Computed values

Crystal, System, Functional, Remark, Result
amorphous InGaZnO4, "O atom (bonded to 2 In and 1 Zn; 3.94 Å from the defect) at an O vacancy (charge +2; the missing O was bonded to 4 Zn; nearest metals Zn at 2.3 Å, Zn at 2.4 Å, Zn at 2.4 Å, Zn at 3.3 Å and Zn at 3.4 Å)", DFT (r2SCAN), such values missed their lab check; a learned potential made the glass, oxygen-17 quadrupolar coupling C_Q 2.46 MHz; EFG tensor asymmetry 0.04
a-InZnO (In:Zn = 1:1), "O atom (bonded to 2 In and 2 Zn; 3.08 Å from the defect) at an O vacancy (charge 0; the missing O was bonded to 1 In and 3 Zn; nearest metals In at 1.9 Å, Zn at 2.0 Å, Zn at 2.3 Å, Zn at 2.4 Å and In at 2.9 Å)", DFT (r2SCAN), such values missed their lab check; a learned potential made the glass; it may ionize in a larger cell, oxygen-17 quadrupolar coupling C_Q 3.00 MHz; EFG tensor asymmetry 0.79
a-InZnO (In:Zn = 1:2), "O atom (bonded to 1 In and 3 Zn; 3.39 Å from the defect) at an O vacancy (charge 0; the missing O was bonded to 2 In and 1 Zn; nearest metals Zn at 1.6 Å, In at 1.7 Å, In at 1.8 Å, In at 3.3 Å and Zn at 3.6 Å)", DFT (r2SCAN), such values missed their lab check; a learned potential made the glass, oxygen-17 quadrupolar coupling C_Q 3.13 MHz; EFG tensor asymmetry 0.83
amorphous indium gallium zinc oxide with an atomic ratio of In:Ga:Zn = 2:3:1, "O atom (bonded to 2 In and 2 Ga; to 2 In, 1 Ga and 1 Zn without the defect; 2.57 Å from the defect) at interstitial H (charge -1; as H on metal; nearest metals In at 1.8 Å, Zn at 1.9 Å, Ga at 2.3 Å, In at 2.6 Å and In at 3.5 Å)", HSE06 on r2SCAN geometries, such values missed their lab check; a learned potential made the glass; usually not the lowest form at this charge; includes a lasting rearrangement of the glass, oxygen-17 quadrupolar coupling C_Q -2.47 MHz
a-InGaO (In:Ga = 1:5), "O atom (bonded to 1 In and 2 Ga; 2.69 Å from the defect) at an O vacancy holding one H (charge -1; as H on metal; the missing O was bonded to 1 In and 2 Ga; nearest metals Ga at 1.6 Å, Ga at 2.0 Å, In at 2.2 Å, Ga at 3.3 Å and Ga at 3.3 Å)", DFT (r2SCAN), "such values missed their lab check; a learned potential made the glass; metals trap two of the electrons, and in HSE06 such forms are almost never as stable as charge +1", oxygen-17 quadrupolar coupling C_Q 3.95 MHz; EFG tensor asymmetry 0.15
amorphous indium gallium zinc oxide with an atomic ratio of In:Ga:Zn = 3:2:1, "O atom (bonded to 3 In and 1 Ga at 2.06 to 2.26 Å), defect-free, quenched sample 4", HSE06 on r2SCAN geometries, such values missed their lab check; a learned potential made the glass, oxygen-17 quadrupolar coupling C_Q -2.73 MHz
amorphous indium gallium zinc oxide with an atomic ratio of In:Ga:Zn = 5:1:6, "O atom (bonded to 3 In; 3.34 Å from the defect) at two interstitial H from a split H2 (charge 0; as one H on metal and a hydroxyl; the metals nearest to either H are Zn at 1.7 Å, Zn at 1.8 Å, In at 2.7 Å, Zn at 2.7 Å and Zn at 2.7 Å)", HSE06 on r2SCAN geometries, such values missed their lab check; a learned potential made the glass, oxygen-17 quadrupolar coupling C_Q 5.86 MHz
a-GaZnO (Ga:Zn = 2:1), "O atom (neighbours Ga at 1.83 Å (which has 4 O), Ga at 1.84 Å (4 O), Zn at 1.94 Å (4 O); 2.25 Å from the defect) at an O vacancy (charge 0; the missing O was bonded to 2 Ga and 1 Zn; nearest metals Ga at 1.4 Å, Ga at 1.7 Å, Zn at 2.3 Å, Ga at 3.1 Å and Ga at 3.1 Å)", LAK on r2SCAN geometries, such values missed their lab check; a learned potential made the glass, oxygen-17 quadrupolar coupling C_Q 5.24 MHz; EFG tensor asymmetry 0.49